DFT results

[DFT (r2SCAN)] Au2IrMg3La3 in P-62m, #189, 193Ir Mössbauer spectrum: isomer shift at Ir nuclei with respect to a metallic Ir absorber = 1.66 mm/s
[DFT (r2SCAN)] Hf3IrAl3Si2 in P-62m, 193Ir Mössbauer spectrum: isomer shift at Ir nuclei with respect to a metallic Ir absorber = 1.02 mm/s
[DFT (r2SCAN)] Ti2IrPt5 in Pbam, 193Ir Mössbauer spectrum: isomer shift at Ir nuclei with respect to a metallic Ir absorber = 0.07 mm/s
[DFT (r2SCAN)] Y2IrSn2 in C2/m, 193Ir Mössbauer spectrum: isomer shift at Ir nuclei with respect to a metallic Ir absorber = 0.31 mm/s
[r2SCAN+rVV10] IrTe2Br in R3m, #160, 193Ir Mössbauer spectrum: isomer shift at Ir nuclei with respect to a metallic Ir absorber = -0.37 mm/s
[DFT (r2SCAN)] AlGa2Ir2CoZr3 in Amm2, #38, 193Ir Mössbauer spectrum: isomer shift at Ir nuclei with respect to a metallic Ir absorber = 1.55 mm/s
[DFT (r2SCAN)] IrFr5O6 in C2/m, #12, 193Ir Mössbauer spectrum: isomer shift at Ir nuclei with respect to a metallic Ir absorber = 1.30 mm/s
[DFT (r2SCAN)] Ga2Ir2Ca in I4/mmm, #139, 193Ir Mössbauer spectrum: isomer shift at Ir nuclei with respect to a metallic Ir absorber = 1.43 mm/s
[DFT (r2SCAN)] IrCo2NiSe8 in P2/m, #10, 193Ir Mössbauer spectrum: isomer shift at Ir nuclei with respect to a metallic Ir absorber = -0.89 mm/s
[DFT (r2SCAN)] IrYLa2 in Pnma, #62, 193Ir Mössbauer spectrum: isomer shift at Ir nuclei with respect to a metallic Ir absorber = 2.83 mm/s
[DFT (r2SCAN)] GaIr3Sc2 in P63/mmc, #194, 193Ir Mössbauer spectrum: isomer shift at Ir nuclei with respect to a metallic Ir absorber = 0.65 mm/s
[DFT (r2SCAN)] IrNiZr2 in P21/m, #11, 193Ir Mössbauer spectrum: isomer shift at Ir nuclei with respect to a metallic Ir absorber = 2.49 mm/s
[DFT (r2SCAN)] NiIrTe6 in R-3, 193Ir Mössbauer spectrum: isomer shift at Ir nuclei with respect to a metallic Ir absorber = -0.63 mm/s
[DFT (r2SCAN)] Mg4IrAu2 in R-3m, 193Ir Mössbauer spectrum: isomer shift at Ir nuclei with respect to a metallic Ir absorber = -0.20 mm/s
[DFT (r2SCAN)] IrPd4Pt4 in I4/mmm, 193Ir Mössbauer spectrum: isomer shift at Ir nuclei with respect to a metallic Ir absorber = -0.44 mm/s
[DFT (r2SCAN)] Ta6IrSb in Pm-3, 193Ir Mössbauer spectrum: isomer shift at Ir nuclei with respect to a metallic Ir absorber = 1.04 mm/s, electric quadrupole splitting at the iridium nucleus = 0.00 mm/s
[DFT (r2SCAN)] IrFe6Si in P4/mmm, #123, 193Ir Mössbauer spectrum: isomer shift at Ir nuclei with respect to a metallic Ir absorber = 0.95 mm/s
[DFT (r2SCAN)] IrSr4Ba in C2/c, #15, 193Ir Mössbauer spectrum: isomer shift at Ir nuclei with respect to a metallic Ir absorber = 2.98 mm/s
[DFT (r2SCAN)] Al2IrCa in Pnma, #62, 193Ir Mössbauer spectrum: isomer shift at Ir nuclei with respect to a metallic Ir absorber = 0.91 mm/s
[r2SCAN+rVV10] PtIr2N10H30Cl10 in C2/m, #12, 193Ir Mössbauer spectrum: isomer shift at Ir nuclei with respect to a metallic Ir absorber = -1.47 mm/s
[DFT (r2SCAN)] IrRb2Cl2F4 in C2/m, #12, 193Ir Mössbauer spectrum: isomer shift at Ir nuclei with respect to a metallic Ir absorber = -1.33 mm/s
[DFT (r2SCAN)] V2RuIr in Cmcm, 193Ir Mössbauer spectrum: isomer shift at Ir nuclei with respect to a metallic Ir absorber = 1.52 mm/s
[DFT (r2SCAN)] Be3AuIr2 in P4/mmm, #123, 193Ir Mössbauer spectrum: isomer shift at Ir nuclei with respect to a metallic Ir absorber = -0.14 mm/s
[DFT (r2SCAN)] Ga3IrY in P21/m, #11, 193Ir Mössbauer spectrum: isomer shift at Ir nuclei with respect to a metallic Ir absorber = 0.41 mm/s